First-principles data

Q: What does r2SCAN+SOC give for a (10-10)-oriented surface of Au2YMg [P6_3/mmc] (thickness t = 8.0 Å) (remark: doubtful: it includes the strain energy of another functional's geometry)?
A: The surface energy per unit area is 1.49 J m⁻².

Q: What does vdW-DF2 give for Pt2YB2C [I4/mmm]?
A: The mean density of states in a window of roughly ±0.4 eV centred on EF is 0.333 states/eV per atom.

Task: estimate the HISS+SOC result for a (001)-oriented surface of orthorhombic MnCsO4 (thickness t = 11.9 Å).
Answer: computed direct gap Eg,dir 4.179 eV

Task: estimate the DFT-r2SCAN result for a film, in (100) orientation, of Ni4Pt2Co (with a thickness of about 8 Å, orientation given in the ordered crystal's own axes).
Answer: vacuum work function 4.89 eV

Task: estimate the rVV10 result for an atomically thin sheet of MoTe2 [P-6m2] (N = 2 layers).
Answer: VBM depth below vacuum 4.98 eV
As measured, MoTe2 (P63/mmc) has an ionisation energy of 4.9 eV ((0001) face, photoemission).

Task: estimate the MACE-MPA-0 (machine-learned potential) result for Ir4Ru [I4/m].
Answer: average volume per atom 14.3 Å^3/atom

Task: estimate the vdW-DF-cx result for a neutral N interstitial in Y6Sb5Se [C2/m] (36-atom cell).
Answer: mean density of states in a window of roughly ±0.4 eV centred on EF 0.211 states/eV per atom

Task: estimate the HSEsol result for the (010) surface of La6CuSe5 [C2/m] (19.1 Å film).
Answer: vacuum work function 2.66 eV

Task: estimate the r2SCAN-L result for an Ir_Ti center in orthorhombic TiBaO3 (doped with 25% iridium).
Answer: net spin magnetic moment per cell 1 μB and largest atomic spin magnetic moment 0.539 μB

Q: What does DFT-PBEsol give for Hf2Sn2Ge4SO15 [Cm] (close pair)?
A: The unit-cell edge length a is 9.433 Å, the b is 12.56 Å, the c lattice constant is 10.39 Å and the shortest S–S distance is 2.889 Å.

Q: What does optB86b-vdW give for Ta substituting for Ti (site 5 of 5) in Ti7VSi8 [Pmmm] (1 in 14) (remark: doubtful: it includes the strain energy of another functional's geometry)?
A: The substitution energy E_sub is 0.70 eV.

Q: What does r2SCAN-L give for Sn3Ti2S4Se6 [Cm] (remark: doubtful: it includes the strain energy of another functional's geometry)?
A: The ΔHf is -0.77 eV atom⁻¹.

Q: What does DFT (LDA) give for a (0001)-oriented surface of Zn2Pt3Ti2 [R-3m] (thickness t = 19.9 Å)?
A: The mean density of states in a window of roughly ±0.2 eV centred on EF is 0.507 states/eV per atom.

Q: What does DFT (LDA) give for a (100)-oriented surface of NiPt4Fe4 [I4/mmm] (thickness t = 16.1 Å)?
A: The magnetization M is 1.49 μ_B/atom.

Q: What does DFT-PBEsol give for a Fe_Au center in Au2Nb3 [I4/mmm] (1 of 10 replaced)?
A: The unit-cell edge length a is 3.356 Å, the c lattice constant is 15.15 Å, the doped-site bond distance d_avg, averaged over the 14 nearest neighbours is 2.961 Å and the change in cell volume per atom is -1.111 %.

Task: estimate the SevenNet-0 (machine-learned potential) result for Cu3MnSr2As4 [P-4m2] (remark: not the ground state).
Answer: ΔHf -0.52 eV atom⁻¹

Q: What does vdW-DF-cx give for the (110) surface of Hf2FePtSb2 [I-42d] (4.4 Å film) (remark: doubtful: it includes the strain energy of another functional's geometry)?
A: The surface energy per unit area is 1.88 J m⁻².

Q: What does DFT (LDA) give for the (10-10) surface of Sc6Sn2Si [P-62m] (19.9 Å film)?
A: The mean density of states in a window of roughly ±0.2 eV centred on EF is 1.606 states/eV per atom.

Q: What does HSE06+D3 give for an atomically thin sheet of ZrSe2Br2 [P-1] (1-layer)?
A: The VBM depth below vacuum is 6.46 eV.

Task: estimate the DFT-HSE06 result for a (11-20)-oriented surface of In2Au4MgCa [R-3m] (thickness t = 7.1 Å) (remark: doubtful: it includes the strain energy of another functional's geometry).
Answer: surface energy per unit area 0.74 J m⁻²

Task: estimate the DFT (LDA) result for a neutral v_Sb center in NbTa2Sb [P4_2/mmc] (simulation box of 32 atoms).
Answer: mean density of states in a window of roughly ±0.4 eV centred on EF 0.883 states/eV per atom

Task: estimate the rSCAN result for Rb2CoF6 [Fm-3m].
Answer: largest atomic spin magnetic moment 3.449 μB

Task: estimate the DFT-r2SCAN result for the (11-20) surface of RbLaSe2 [R-3m] (4.4 Å film).
Answer: VBM depth below vacuum 4.97 eV

Task: estimate the DFT-HSE06 result for a Sb_Te center in TlKTe2 [I4/mcm] (1 of 16 replaced).
Answer: net spin magnetic moment per cell 1 μB and largest atomic spin magnetic moment 0.531 μB

Task: estimate the DFT-r2SCAN result for a film, in (100) orientation, of NiBaO2 (about 14 Å thick, with selenium in place of the outermost oxygen).
Answer: mean density of states in a window of roughly ±0.2 eV centred on EF 0.189 states/eV per atom, spin polarization P close to the Fermi level 32.79 % and largest atomic spin magnetic moment 0.293 μB

Task: estimate the DFT-r2SCAN result for a neutral v_Y center (site 2 of 3) in AlSc4Y3N8 [P2] (simulation box of 32 atoms).
Answer: mean outward relaxation of the nearest neighbours around the defect 0.144 Å and maximum change in position of a host atom 0.204 Å

Q: What does DFT-HSE06 give for a (010)-oriented surface of LaPTe [Pnma] (thickness t = 6.0 Å) (remark: doubtful: it includes the strain energy of another functional's geometry)?
A: The surface energy per unit area is 0.95 J m⁻².

Task: estimate the DFT-HSE06 result for a (100)-oriented surface of PtFe2Ta [I-4m2] (thickness t = 3.7 Å) (remark: doubtful: it includes the strain energy of another functional's geometry).
Answer: surface energy per unit area 2.51 J m⁻²

Q: What does r2SCAN+rVV10 give for a P_S center (site 5 of 8) in Pt2SnTiS8 [P3m1] (1 of 32 replaced)?
A: The unit-cell edge length a is 3.556 Å, the c lattice constant is 21.68 Å, the doped-site bond distance d_avg, averaged over the 3 nearest neighbours is 2.361 Å and the change in cell volume per atom is -1.467 %.

Task: estimate the DFT-PBEsol result for a film, in (10-10) orientation, of GaMn3 (about 9 Å thick, with indium in place of the outermost gallium) (remark: doubtful).
Answer: vacuum work function 4.35 eV

Task: estimate the DFT-r2SCAN result for Cd4MgS2Te3 [R3m].
Answer: computed band gap 0.56 eV

Q: What does DFT-PBEsol give for a (010)-oriented surface of PtIr5Sc6 [Cmmm] (thickness t = 6.6 Å)?
A: The mean density of states in a window of roughly ±0.2 eV centred on EF is 0.558 states/eV per atom.